First-principles data

formula & system & method & remark & Bader effective charge of the reacting Y atom at the reaction's saddle point [e] & Bader effective charge of the reacting O atom at the reaction's saddle point [e] & Bader effective charge of the reacting C atom at the reaction's saddle point [e] & Bader effective charge of the reacting Cl atom at the reaction's saddle point [e] \\
\hline
clean bixbyite Y$_2$O$_3$(111) surface & etch step CH3Cl(g) → CH3 (on 1 O) + Cl (on 3 Y) (CH3Cl breaking its C-Cl bond), 1.94 nm² slab model & r2SCAN+rVV10 & charges from the smooth valence density & 2.20 & -1.31 & -0.07 & -0.66 \\